Computed values

Crystal	Space group	System	Functional	Result
CsAuSe	Cmcm, orthorhombic	+1.2% strain applied along the [100] axis	DFT (PBE)	longest distance from Se to its first shell of neighbours 2.452 Å; mean transverse strain -0.100 %
ordered PbS0.25Se0.25Te0.5	Pmm2, no. 25	-	DFT (r2SCAN)	longest distance from Se to its first shell of neighbours 3.180 Å
Cd4Se2STe	Pmm2	-	DFT (r2SCAN)	longest distance from Se to its first shell of neighbours 2.674 Å
PbSnSSe	Amm2	-3% uniaxial strain along [100]	r2SCAN+rVV10	longest distance from Se to its first shell of neighbours 2.982 Å; mean transverse strain 0.980 %